Calculated properties

Crystal, Space group, Theory, Result
AlN3SiSr, "Cc, monoclinic", "r2SCAN, for one domain at 0 K", magnitude of the longitudinal piezoelectric coefficient d33 along c 0.2 pC/N
NbAsS, Immm, r2SCAN, width of the hyperbolic energy window 0.29 eV; CIELAB chroma 2; L* value 73; a* 2; CIE b* 0.00; lowest of the three principal plasma energies 1.85 eV
As4Cd3Li2Si, "P-42m, tetragonal", r2SCAN, total magnetic moment per atom 0.00 Bohr magnetons per atom
CPa2Pb, "P63/mmc, hexagonal", PBEsol, "maximum-to-minimum directional resistivity ratio 1.78; ρel-ph (T = 300 K, lowest-resistivity direction) 17.47 μΩ cm"